Simulation summary

the cesium thallium scandium sulfide Cs2TlScS4 [Fddd, no. 70] was studied in r2SCAN+rVV10, where its average QTAIM charge of Cs equals 0.83 e, its average QTAIM charge of Tl equals 0.80 e, its average QTAIM charge of Sc equals 1.76 e and its average QTAIM charge of S equals -1.05 e.
Within r2SCAN, the sodium bismuth iridium oxide NaBi2IrO6 [P2_1/c, no. 14] is found to have an average QTAIM charge of Na of 0.88 e, an average QTAIM charge of Bi of 1.95 e, an average QTAIM charge of Ir of 1.98 e and an average QTAIM charge of O of -1.12 e.
ThAsO4Br [C2/m, no. 12] was studied in r2SCAN, where its average QTAIM charge of Th equals 2.85 e, its average QTAIM charge of As equals 2.89 e, its average QTAIM charge of O equals -1.27 e and its average QTAIM charge of Br equals -0.66 e.
Within r2SCAN+rVV10, Cr4GeTe8 [F-43m, no. 216] is found to have an average QTAIM charge of Cr of 0.98 e, an average QTAIM charge of Ge of 0.40 e and an average QTAIM charge of Te of -0.54 e.
intermetallic Mn3Ni12Cu [P4/mmm, no. 123] was studied in r2SCAN, where its average QTAIM charge of Mn equals 0.68 e, its average QTAIM charge of Ni equals -0.17 e and its average QTAIM charge of Cu equals 0.03 e.
intermetallic ZrPd8Al2 [Immm, no. 71] was studied in r2SCAN, where its average QTAIM charge of Zr equals 1.80 e, its average QTAIM charge of Pd equals -0.69 e and its average QTAIM charge of Al equals 1.87 e.
Within r2SCAN+rVV10, C13H18N2O [P21] is found to have an average QTAIM charge of C of 0.21 e, an average QTAIM charge of H of 0.06 e, an average QTAIM charge of O of -1.27 e and an average QTAIM charge of N of -1.22 e.
the strontium calcium sulfide SrCa2S3 [P-3m1, no. 164] was studied in r2SCAN, where its average QTAIM charge of Sr equals 1.51 e, its average QTAIM charge of Ca equals 1.53 e and its average QTAIM charge of S equals -1.52 e.